DFT results

cubic perovskite SrSiO₃, -0.8% uniaxial strain along [110] by DFT-HSE06 -> theoretical Eg (direct) 5.380 eV
CdRuSrH₆ (R3m) by AM05 -> theoretical Eg (direct) 2.389 eV
PbAg₂SrCl₆ (R3̄), at 4.5 GPa by HISS -> theoretical Eg (direct) 5.220 eV
InAl3P3As (Pmm2), at 3 GPa by MN15 -> theoretical Eg (direct) 3.369 eV